DFT results

Task: estimate the GGA-PBEsol result for aluminium tantalate [C2/m] (-3.6% biaxial strain in the (001) plane, other dimensions held) (remark: doubtful).
Answer: elastic strain energy 50.15 meV atom⁻¹

Q: What does PBE0@PBE give for CdSnSi₂O₇ [C2] (+1.5% biaxial strain in the (001) plane)?
A: The calculated direct gap Eg,dir is 5.157 eV.

Task: estimate the PBE+D3(BJ) result for demicheleite-(Br) (bismuth sulfide bromide) [Pnma] (-4.5% biaxial strain in the (100) plane, other dimensions held).
Answer: average nearest-neighbor distance ⟨dNN⟩ 2.770 Å, shortest S nearest-neighbour distance 2.647 Å and distance from S to its farthest first-shell neighbor 2.680 Å

Q: What does PBE0@PBE give for WMo₃S₅Se₃ [Pm] (+2.25% shear strain between [010] and [001])?
A: The calculated VBM–CBM gap is 1.87 eV.

Q: What does LDA give for SrNiSnH [P4/nmm] (+2.4% biaxial strain in the (100) plane, other dimensions held)?
A: The average nearest-neighbor distance ⟨dNN⟩ is 2.476 Å, the shortest Ni nearest-neighbour distance is 2.476 Å and the distance from Ni to its farthest first-shell neighbor is 2.488 Å.

Task: estimate the PBE+D3 result for Zn₄SbB₃O₁₀ [Cm] (on the lattice of Cd4SbB3O10).
Answer: effective mass of electrons 1.00 m_0

Task: estimate the GGA-PBEsol result for Sc3In2N5 [R-3m] (at 2 GPa).
Answer: lattice constant a 3.224 Å, cell parameter along the c axis 38.77 Å, mass density 6.204 g/cm³, average nearest-neighbor distance ⟨dNN⟩ 2.248 Å, shortest Sc nearest-neighbour distance 2.228 Å and distance from Sc to its farthest first-shell neighbor 2.259 Å

Task: estimate the GGA-PBEsol result for Pt₃Ni₃GeSi₅ [Pm].
Answer: cell volume per atom 13.2 Å^3/atom